Simulation summary

Q: What does PBEsol give for Ti3Ni8Zn5 [Pm-3m, #221]?
A: The formation energy is -0.37 eV per atom.

Q: What does r2SCAN give for V2PtSnSb2 [Cmcm]?
A: The formation energy is -0.22 eV per atom.

Q: What does r2SCAN+rVV10 give for WBi [P4/nmm]?
A: The formation energy is 0.31 eV per atom.

Q: What does r2SCAN give for YAg3PdO4 [P-1, #2]?
A: The formation energy is -1.20 eV per atom.